Calculated properties

Cd2HfNbO6 (R-3)
functional: HSE06
net magnetization: 0.0 μB/atom

DyAlB4 (Cmmm)
functional: r²SCAN
remark: 4f moments left out
net magnetization: 0.0 μB/atom